At the PET-OMat-S (machine-learned potential) level, a substitutional barium impurity at the lanthanum site (Ba_La) in La2MgSi2 [P4/mbm] (substitution level 1/12) shows a substitution energy of 1.35 eV.

According to r²SCAN+rVV10, a substitutional titanium impurity at the niobium site (Ti_Nb) in Cl9Cs5Nb2S4 [Immm] (substitution level 1/4) has a substitution energy of -0.42 eV.

At the vdW-DF level, a substitutional gallium impurity at the silicon site (Ga_Si) in GeNi3Pd3Si2 [P31m] (substitution level 1/6) (remark: doubtful: it includes the strain energy of another functional's geometry) shows a substitution energy of 0.15 eV.

According to N12, a substitutional magnesium impurity at the sodium site (Mg_Na) (site 3 of 3) in Cl6InNa3 [R3] (substitution level 1/9) (remark: doubtful: it includes the strain energy of another functional's geometry) has a substitution energy of 0.74 eV.

At the optB88-vdW level, a substitutional aluminum impurity at the iridium site (Al_Ir) in Cr3Ir [Pm-3n] (substitution level 1/8) (remark: doubtful: it includes the strain energy of another functional's geometry) shows a substitution energy of -0.16 eV.

At the PET-OMAD-S (machine-learned potential) level, a substitutional sulfur impurity at the phosphorus site (S_P) (site 2 of 3) in Ni3P4RuY2 [P-4m2] (substitution level 1/16) shows a substitution energy of 0.31 eV.

According to r2SCAN, a substitutional zirconium impurity at the molybdenum site (Zr_Mo) in MoNTa [P4/nmm] (substitution level 1/8) has a substitution energy of 0.73 eV.

At the PBEsol level, a substitutional oxygen impurity at the nitrogen site (O_N) (site 3 of 4) in Al2InN2P [Cm] (substitution level 1/12) shows a substitution energy of -1.47 eV.

At the MS0 level, a substitutional tellurium impurity at the sulfur site (Te_S) (site 2 of 3) in PdS6Ta2 [C2/m] (substitution level 1/18) (remark: doubtful: it includes the strain energy of another functional's geometry) shows a substitution energy of 0.90 eV.

At the HSE06+D3(BJ) level, V substituting for Ta in TaWS4 [Pmmn] (1 in 4) (remark: doubtful: it includes the strain energy of another functional's geometry) shows a substitution energy of 0.79 eV.

According to PBEsol, a substitutional zinc impurity at the indium site (Zn_In) in I4InNaRb2 [P2/m] (substitution level 1/4) has a substitution energy of 1.39 eV.

At the PBEsol level, a substitutional niobium impurity at the aluminum site (Nb_Al) in zinc-blende AlSb (substitution level 1/16) shows a substitution energy of 2.55 eV.